Computed values

1. platinum silicide (PtSi₃₉) (I4̄, #82): r²SCANh magnetization M 0.0 Bohr magnetons per atom
2. strontium gadolinium aluminum oxide (Sr₂GdAlO₅) (Fmmm, #69): r2SCAN site magnetic moment (max.) 6.86 Bohr magnetons, saturation magnetization 0.00 T, lowest energy among non-FM spin configurations, referenced to FM -1 meV per magnetic atom
3. cubic perovskite LiBaH₃, element: H, temperature: 600, vacancies: 2: PET-MAD, by classical dynamics (remark: an upper limit) base-10 logarithm of the hydrogen tracer diffusivity D* (or its upper bound) at 600 K and 2% vacancies on the H sublattice, by MD using a universal MLIP -6.69 cm²/s, log₁₀ H-ion conductivity (or upper bound) at 600 K with 2% H vacancies from MD with a universal interatomic potential -1.45 S/cm
4. Ir-Pt-Be compound IrPtBe₂ (Fm3̄m, #225), (100) face: PBE surface energy 2.5 J m-2